Computed values

Calculations on cubic ordered Hf₀.₅Zr₀.₅Ta₂ (F4̄3m, No. 216) with r²SCAN yield a bulk modulus B of 150 GPa.
With r²SCAN, we obtain for triclinic PdAgCl₂F₄ (P1̄, No. 2) an elastic tensor component C24 of -3.2 GPa, an elastic tensor component C25 of -7.3 GPa, an elastic tensor component C26 of 1.0 GPa, an elastic tensor component C34 of -15.1 GPa, an elastic tensor component C35 of -2.9 GPa and an elastic tensor component C36 of -2.1 GPa.
With r²SCAN, we obtain for Ba2Pd4PtSn3 (P-4m2) a density of states at the Fermi energy including spin-orbit interaction of 0.63 per eV per atom.
With r²SCAN, we obtain for orthorhombic Cu₂Ti (Cmcm, No. 63) a largest on-site spin moment (sphere-integrated) of 0.56 μ_B.